Relaxed structures from a DFT study of Y on Ga's site at the perfect basal screw dislocation in GaN (P63mc)

They can include metastable forms and reference structures, such as a clean host or a free molecule. Learned potentials proposed many of the starting structures, and made any amorphous part.

The defect in the dipole's cell (Ga287N288Y, charge -2), relaxed in r2SCAN:
576
Lattice="16.6421 -15.5336 1.5917 16.5744 15.5336 -1.592 0 0 12.7345" pbc="T T T"
N 23.254 7.482 -0.675
Ga 10.364 8.083 -0.625
N 12.205 7.451 -0.471
Ga 21.418 8.108 -0.509
N 21.429 10.056 -0.494
Ga 12.206 10.669 -0.488
N 21.421 4.869 -0.387
Ga 12.218 5.5 -0.412
N 17.735 7.459 -0.402
Ga 15.896 8.091 -0.395
N 15.899 10.041 -0.402
Ga 17.738 10.681 -0.397
N 15.902 4.865 -0.305
Ga 17.737 5.508 -0.313
N 17.735 12.631 -0.326
Ga 15.897 13.265 -0.303
N 12.204 2.264 -0.176
N 23.037 2.143 -0.088
N 17.715 2.273 -0.113
Ga 15.886 2.915 -0.133
Ga 21.324 2.911 -0.136
N 15.922 -0.318 0.146
Ga 17.752 0.325 0.129
N 21.401 -0.364 0.239
Ga 12.237 0.319 0.184
N 3.865 2.275 0.202
N 25.972 2.267 0.198
Ga 29.779 2.912 0.175
N 17.765 -2.906 0.331
Ga 15.927 -2.267 0.303
N 12.246 -2.916 0.389
Ga 21.441 -2.295 0.433
N 10.428 -0.324 0.377
Ga 23.212 0.291 0.382
Ga 10.412 -2.267 0.53
N 10.407 -5.493 0.648
N 23.293 -2.889 0.636
Ga 7.613 2.902 0.558
N 7.614 4.854 0.611
Ga 26.047 5.478 0.597
Ga 23.307 -4.846 0.658
N 27.01 -5.498 0.94
Ga 6.701 -4.848 0.934
Ga 24.203 8.097 0.888
N 6.69 -2.894 0.961
N 24.213 4.834 0.983
Ga 9.444 5.49 0.967
N 9.43 7.444 0.953
Ga 27.012 -2.266 1.058
N 20.494 7.463 1.099
Ga 13.133 8.087 1.127
N 13.136 10.036 1.108
Ga 20.502 10.684 1.115
N 28.847 -2.917 1.198
Ga 4.856 -2.269 1.172
N 27.025 -0.317 1.211
N 9.395 2.249 1.248
Ga 24.119 2.884 1.246
N 13.146 4.861 1.204
Ga 20.492 5.515 1.206
N 14.973 7.454 1.197
Ga 18.656 8.096 1.184
N 18.662 10.046 1.187
Ga 14.974 10.676 1.19
Ga 6.648 0.351 1.309
N 18.653 4.872 1.289
Ga 14.979 5.504 1.273
N 14.973 12.625 1.272
Ga 18.66 13.269 1.273
N 4.839 -0.319 1.385
N 32.541 -0.32 1.446
Ga 28.844 0.316 1.393
Ga 13.132 2.913 1.406
Ga 1.153 0.328 1.472
N 14.964 2.271 1.475
N 20.402 2.264 1.477
Ga 18.604 2.922 1.477
N 15.028 -13.267 1.71
Ga 18.687 -12.612 1.742
Ga 14.995 0.322 1.72
N 28.799 2.264 1.728
N 13.172 -0.322 1.792
N 18.662 -0.325 1.753
Ga 20.485 0.325 1.78
Ga 4.801 2.926 1.833
N 18.701 -10.661 1.902
Ga 15.023 -10.029 1.903
N 15.006 -2.909 1.91
Ga 18.683 -2.272 1.919
Ga 26.959 2.906 1.855
N 13.188 -10.675 1.959
Ga 20.538 -10.022 1.994
N 15.012 -8.08 1.983
Ga 13.171 -7.446 2.048
Ga 18.695 -7.441 2.005
N 18.693 -5.492 2
Ga 15.009 -4.858 1.99
N 20.518 -2.915 2.03
Ga 13.168 -2.27 1.955
Ga 9.444 0.32 1.96
N 6.592 2.242 2.021
N 20.534 -8.073 2.094
N 13.172 -5.499 2.068
Ga 20.535 -4.863 2.079
N 24.274 -0.322 2.067
N 26.997 4.846 2.143
N 9.461 -8.098 2.213
N 9.464 -2.904 2.163
Ga 24.24 -2.264 2.248
Ga 6.666 5.488 2.192
Ga 24.235 -7.449 2.303
N 24.24 -5.493 2.273
Ga 9.473 -4.852 2.252
N 7.636 -5.486 2.508
Ga 26.078 -4.858 2.519
Ga 7.64 -2.255 2.541
N 23.265 7.444 2.497
N 26.068 -2.908 2.609
N 10.389 4.852 2.599
Ga 23.264 5.493 2.6
Ga 10.364 8.082 2.559
N 12.206 7.451 2.712
Ga 21.429 8.094 2.673
N 21.434 10.046 2.689
Ga 12.208 10.67 2.694
N 3.922 -2.899 2.764
Ga 29.776 -2.271 2.813
N 7.686 -0.313 2.751
Ga 26.044 0.322 2.814
Ga 10.376 2.907 2.837
N 21.424 4.871 2.793
Ga 12.218 5.5 2.772
N 17.734 7.46 2.784
Ga 15.895 8.093 2.789
N 15.899 10.042 2.78
Ga 17.738 10.681 2.787
N 23.165 2.237 2.903
N 15.899 4.866 2.88
Ga 17.734 5.511 2.875
N 17.735 12.631 2.857
Ga 15.898 13.267 2.878
N 2.081 -0.316 3.038
N 29.783 -0.321 2.969
Ga 3.907 0.34 3.024
Ga 31.609 0.322 3.05
N 12.204 2.264 3.008
Ga 21.368 2.918 3.005
N 17.698 2.273 3.088
Ga 15.875 2.916 3.059
N 17.767 -13.26 3.312
Ga 15.94 -12.618 3.316
N 15.916 -0.32 3.333
Ga 17.743 0.326 3.319
Ga 29.738 2.913 3.336
N 21.432 -0.327 3.417
Ga 12.237 0.318 3.368
N 3.867 2.275 3.384
N 15.944 -10.668 3.482
Ga 17.778 -10.025 3.5
N 17.762 -2.906 3.519
Ga 15.924 -2.268 3.489
Ga 23.245 0.335 3.528
N 25.986 2.257 3.465
N 21.466 -10.656 3.587
Ga 12.253 -10.035 3.574
N 12.241 -8.085 3.644
N 17.772 -8.076 3.589
Ga 15.933 -7.442 3.576
N 15.932 -5.493 3.584
Ga 17.77 -4.855 3.584
N 12.245 -2.918 3.572
Ga 21.454 -2.276 3.617
N 10.428 -0.324 3.561
Ga 21.466 -7.445 3.702
N 21.468 -5.493 3.686
Ga 12.243 -4.865 3.665
Ga 10.411 -2.266 3.714
Ga 7.613 2.902 3.742
Ga 10.398 -7.455 3.794
N 10.404 -5.502 3.828
Ga 23.306 -4.852 3.846
N 23.292 -2.899 3.828
N 7.614 4.854 3.795
Ga 26.052 5.489 3.787
N 23.303 -8.091 3.873
N 27.012 -5.499 4.123
Ga 6.7 -4.845 4.12
N 6.69 -2.892 4.144
N 9.431 7.442 4.137
Ga 24.202 8.086 4.066
Ga 27.017 -2.267 4.241
N 24.226 4.857 4.177
Ga 9.444 5.489 4.151
Ga 24.215 2.907 4.32
N 20.498 7.462 4.28
Ga 13.133 8.087 4.31
N 13.138 10.035 4.291
Ga 20.504 10.681 4.297
N 28.853 -2.917 4.38
Ga 4.855 -2.268 4.356
N 27.035 -0.322 4.388
N 9.395 2.249 4.432
N 13.145 4.861 4.388
Ga 20.498 5.513 4.389
N 14.973 7.455 4.381
Ga 18.659 8.096 4.367
N 18.663 10.046 4.37
Ga 14.975 10.676 4.374
Ga 6.648 0.352 4.493
N 18.66 4.872 4.471
Ga 14.978 5.504 4.458
N 14.978 12.624 4.454
Ga 18.66 13.269 4.456
N 4.839 -0.319 4.569
N 32.542 -0.318 4.622
Ga 28.85 0.317 4.576
N 20.452 2.272 4.631
Ga 13.128 2.913 4.592
Ga 1.154 0.329 4.652
N 14.958 2.271 4.664
Ga 18.633 2.921 4.65
N 15.001 -13.262 4.882
Ga 18.69 -12.611 4.923
N 18.676 -0.318 4.934
Ga 14.992 0.322 4.906
N 28.822 2.263 4.918
N 13.17 -0.323 4.976
Ga 20.502 0.335 4.962
Ga 4.801 2.926 5.016
N 13.183 -10.674 5.14
N 18.702 -10.661 5.085
Ga 15.017 -10.03 5.085
N 15.005 -2.909 5.095
Ga 13.166 -2.271 5.139
Ga 18.687 -2.267 5.102
Ga 9.444 0.321 5.144
Ga 26.995 2.912 5.067
Ga 20.539 -10.022 5.178
N 15.009 -8.08 5.166
Ga 13.168 -7.446 5.229
Ga 18.697 -7.439 5.188
N 18.697 -5.489 5.184
Ga 15.008 -4.857 5.174
N 20.525 -2.904 5.21
N 24.287 -0.312 5.231
N 6.592 2.242 5.205
N 20.535 -8.073 5.278
N 13.171 -5.498 5.251
Ga 20.537 -4.855 5.262
N 9.463 -2.907 5.346
N 27.006 4.854 5.331
N 9.465 -8.091 5.4
Ga 9.472 -4.857 5.433
Ga 24.245 -2.256 5.428
Ga 6.666 5.488 5.376
Ga 24.236 -7.451 5.487
N 24.242 -5.497 5.457
N 7.634 -5.493 5.688
Ga 26.079 -4.859 5.702
Ga 7.641 -2.254 5.725
N 23.267 7.448 5.678
Ga 10.365 8.081 5.742
N 26.071 -2.909 5.791
N 10.389 4.852 5.784
Ga 23.274 5.494 5.782
N 3.922 -2.901 5.946
N 7.687 -0.312 5.935
N 12.207 7.451 5.895
Ga 21.431 8.094 5.857
N 21.435 10.046 5.873
Ga 12.211 10.666 5.877
Ga 29.782 -2.273 5.995
Ga 26.061 0.327 5.99
N 23.206 2.251 6.005
Ga 10.375 2.907 6.022
N 21.431 4.878 5.977
Ga 12.218 5.5 5.956
N 17.735 7.459 5.965
Ga 15.896 8.092 5.972
N 15.9 10.042 5.964
Ga 17.739 10.681 5.97
N 17.736 12.631 6.04
N 29.797 -0.325 6.146
N 15.902 4.866 6.062
Ga 17.737 5.509 6.056
Ga 15.899 13.265 6.062
N 2.08 -0.315 6.22
Ga 3.906 0.34 6.208
Ga 31.62 0.322 6.23
N 12.202 2.264 6.193
Ga 15.885 2.916 6.238
Ga 21.406 2.926 6.171
N 17.714 2.275 6.261
N 17.766 -13.259 6.488
Ga 15.938 -12.616 6.484
N 15.921 -0.318 6.514
Ga 17.749 0.328 6.499
Ga 29.777 2.919 6.506
N 21.448 -0.318 6.597
Ga 12.236 0.319 6.553
N 3.865 2.275 6.566
N 15.945 -10.667 6.66
Ga 17.779 -10.024 6.681
N 17.764 -2.904 6.7
Ga 15.926 -2.267 6.671
N 10.428 -0.323 6.745
Ga 23.261 0.358 6.687
N 26.016 2.255 6.656
N 21.466 -10.656 6.771
Ga 12.259 -10.029 6.758
N 12.243 -8.079 6.828
N 17.773 -8.075 6.771
Ga 15.934 -7.44 6.757
N 15.933 -5.491 6.766
Ga 12.244 -4.863 6.848
Ga 17.772 -4.853 6.767
N 12.245 -2.917 6.757
Ga 21.462 -2.269 6.799
Ga 21.467 -7.444 6.885
N 21.469 -5.492 6.867
Ga 10.411 -2.266 6.896
Ga 7.612 2.902 6.926
Ga 10.401 -7.449 6.979
N 10.405 -5.497 7.011
Ga 23.308 -4.851 7.027
N 23.297 -2.899 7.006
N 7.614 4.854 6.979
Ga 26.056 5.495 6.971
N 23.303 -8.091 7.058
Ga 24.204 8.1 7.242
N 27.014 -5.501 7.306
Ga 6.7 -4.844 7.301
N 6.689 -2.891 7.326
Ga 9.443 5.49 7.335
N 9.431 7.444 7.321
Ga 27.027 -2.274 7.419
N 24.23 4.862 7.358
Ga 4.855 -2.268 7.538
Ga 24.235 2.904 7.473
N 20.495 7.464 7.462
Ga 13.134 8.085 7.494
Ga 18.659 8.096 7.549
N 13.139 10.033 7.476
Ga 20.503 10.684 7.479
N 28.861 -2.922 7.561
N 27.063 -0.335 7.555
N 9.393 2.249 7.616
N 13.147 4.861 7.572
Ga 14.98 5.503 7.641
Ga 20.499 5.513 7.57
N 14.974 7.454 7.565
N 18.662 10.047 7.553
Ga 14.976 10.674 7.558
N 14.979 12.623 7.639
Ga 18.66 13.269 7.641
Ga 6.647 0.352 7.677
N 18.661 4.874 7.653
N 4.838 -0.318 7.752
N 32.543 -0.319 7.807
Ga 1.155 0.328 7.837
Ga 28.872 0.317 7.751
N 14.965 2.272 7.844
N 20.463 2.279 7.798
Ga 13.132 2.913 7.775
Ga 18.643 2.923 7.827
N 15.029 -13.263 8.059
Ga 18.688 -12.611 8.104
N 18.68 -0.316 8.112
Ga 14.996 0.323 8.089
Ga 20.504 0.343 8.136
N 28.883 2.262 8.08
N 13.173 -0.321 8.159
Ga 4.798 2.926 8.2
Ga 27.061 2.908 8.218
N 13.195 -10.668 8.319
N 18.701 -10.661 8.267
Ga 15.025 -10.026 8.267
N 15.014 -8.077 8.349
N 15.007 -2.907 8.278
Ga 13.168 -2.269 8.322
Ga 18.69 -2.266 8.283
Ga 9.443 0.32 8.328
Ga 20.538 -10.021 8.361
Ga 13.174 -7.442 8.412
Ga 18.696 -7.439 8.371
N 13.173 -5.495 8.434
N 18.697 -5.489 8.367
Ga 15.01 -4.856 8.357
Ga 20.538 -4.856 8.442
N 20.527 -2.906 8.387
N 24.32 -0.325 8.395
N 6.591 2.242 8.389
N 20.535 -8.073 8.461
N 9.464 -2.901 8.529
N 27.02 4.86 8.506
N 9.466 -8.082 8.584
N 24.243 -5.494 8.641
Ga 9.474 -4.849 8.615
Ga 24.257 -2.263 8.603
Ga 6.665 5.488 8.56
Ga 24.236 -7.449 8.671
N 23.259 7.482 8.846
N 7.637 -5.481 8.869
Ga 26.082 -4.861 8.885
Ga 7.639 -2.255 8.909
Ga 23.267 5.529 8.947
Ga 10.364 8.083 8.927
N 26.08 -2.913 8.972
N 10.389 4.852 8.967
Ga 21.425 8.104 9.037
N 3.921 -2.899 9.129
N 7.686 -0.313 9.119
N 23.204 2.215 9.141
Ga 12.218 5.5 9.139
N 12.206 7.451 9.08
N 17.736 7.459 9.149
N 15.899 10.041 9.149
N 21.43 10.055 9.057
Ga 12.211 10.664 9.062
Ga 29.782 -2.278 9.18
Ga 26.112 0.314 9.152
Ga 10.376 2.907 9.205
N 15.904 4.865 9.246
N 21.431 4.881 9.157
Ga 17.739 5.508 9.239
Ga 15.897 8.091 9.156
Ga 17.738 10.681 9.154
N 17.736 12.631 9.225
Ga 15.897 13.264 9.248
N 29.796 -0.329 9.335
Ga 21.425 2.924 9.343
N 2.079 -0.315 9.406
Ga 3.905 0.34 9.392
Ga 31.621 0.319 9.417
N 12.203 2.264 9.375
N 17.721 2.274 9.439
Ga 15.891 2.915 9.42
N 17.772 -13.259 9.673
Ga 15.945 -12.618 9.67
N 15.925 -0.317 9.697
Ga 12.237 0.319 9.736
Ga 17.754 0.327 9.681
Ga 29.79 2.91 9.69
N 15.946 -10.668 9.845
N 21.434 -0.331 9.771
Ga 23.241 0.328 9.807
N 26.197 2.2 9.766
N 3.865 2.275 9.752
Ga 12.268 -10.026 9.938
Ga 17.78 -10.025 9.865
Ga 15.934 -7.44 9.942
Ga 17.772 -4.853 9.95
N 12.247 -2.914 9.94
N 17.766 -2.904 9.881
Ga 15.928 -2.266 9.854
N 10.428 -0.323 9.929
N 21.465 -10.656 9.954
N 12.25 -8.075 10.01
N 17.773 -8.076 9.955
N 15.934 -5.491 9.95
N 21.471 -5.491 10.049
Ga 12.247 -4.859 10.032
Ga 21.457 -2.279 9.98
Ga 21.467 -7.444 10.068
Ga 10.412 -2.266 10.081
Ga 7.612 2.902 10.11
Ga 26.065 5.528 10.136
N 23.303 -8.091 10.241
Ga 10.409 -7.436 10.156
N 10.408 -5.488 10.192
Ga 23.31 -4.846 10.211
N 23.301 -2.889 10.188
N 7.614 4.854 10.162
Ga 24.203 8.081 10.427
N 27.012 -5.499 10.493
Ga 6.701 -4.848 10.487
N 6.69 -2.893 10.511
N 24.217 5.025 10.522
Ga 9.443 5.489 10.518
N 9.43 7.443 10.504
Ga 27.023 -2.281 10.609
N 20.499 7.463 10.647
N 28.859 -2.924 10.748
Ga 4.855 -2.269 10.722
N 14.974 7.454 10.748
Ga 13.133 8.086 10.679
Ga 18.66 8.095 10.733
N 13.137 10.035 10.662
N 18.662 10.046 10.738
Ga 14.975 10.674 10.742
Ga 20.501 10.687 10.664
N 27.049 -0.347 10.766
N 9.394 2.249 10.799
N 13.146 4.861 10.755
N 18.662 4.87 10.837
Ga 14.98 5.503 10.823
Ga 20.5 5.509 10.75
N 14.976 12.622 10.825
Ga 18.659 13.27 10.824
N 4.838 -0.319 10.936
Ga 28.865 0.294 10.943
Ga 6.647 0.351 10.86
Y 24.353 2.851 10.928
N 32.54 -0.32 10.996
Ga 1.153 0.328 11.023
N 14.965 2.271 11.024
N 20.473 2.272 10.986
Ga 13.133 2.913 10.957
Ga 18.647 2.918 11.008
N 15.038 -13.267 11.248
Ga 18.687 -12.612 11.291
N 13.173 -0.321 11.342
N 18.681 -0.318 11.296
Ga 14.997 0.323 11.271
Ga 20.514 0.33 11.327
N 28.914 2.241 11.289
Ga 4.799 2.925 11.384
Ga 27.136 2.888 11.401
N 13.194 -10.676 11.506
N 18.701 -10.661 11.452
Ga 15.026 -10.029 11.452
Ga 20.538 -10.021 11.545
N 15.013 -8.079 11.534
N 18.694 -5.493 11.55
Ga 15.01 -4.856 11.541
N 15.007 -2.908 11.461
Ga 13.169 -2.269 11.506
Ga 18.689 -2.268 11.466
Ga 9.444 0.32 11.511
N 20.535 -8.072 11.645
Ga 13.173 -7.443 11.597
Ga 18.695 -7.441 11.555
N 13.173 -5.495 11.619
Ga 20.536 -4.863 11.624
N 20.522 -2.917 11.566
N 24.27 -0.27 11.608
N 6.591 2.242 11.572
N 9.464 -2.906 11.714
N 27.007 4.835 11.682
Ga 6.665 5.488 11.744
N 9.482 -8.059 11.763
N 24.24 -5.494 11.824
Ga 9.472 -4.856 11.802
Ga 24.241 -2.236 11.788
Ga 24.235 -7.45 11.854
N 7.635 -5.492 12.056
Ga 26.075 -4.856 12.071
Ga 7.64 -2.256 12.092
Ga 23.249 5.545 12.149
N 26.063 -2.904 12.16
N 10.389 4.852 12.151
N 3.921 -2.897 12.314
N 7.686 -0.313 12.302
Ga 29.779 -2.278 12.368
Ga 26.061 0.312 12.353
Ga 10.377 2.907 12.388
N 29.789 -0.331 12.531
N 2.079 -0.315 12.591
Ga 3.905 0.339 12.576
Ga 31.614 0.318 12.606
N 17.769 -13.26 12.861
Ga 15.941 -12.62 12.863
N 15.944 -10.67 13.033
N 21.465 -10.656 13.138
Ga 12.266 -10.03 13.123
Ga 17.779 -10.026 13.051
N 17.773 -8.077 13.14
Ga 15.934 -7.441 13.127
N 15.933 -5.493 13.134
Ga 17.772 -4.855 13.133
N 12.246 -8.082 13.196
N 21.468 -5.491 13.235
Ga 12.245 -4.861 13.217
Ga 10.404 -7.442 13.349
Ga 21.466 -7.443 13.252
N 23.302 -8.091 13.425
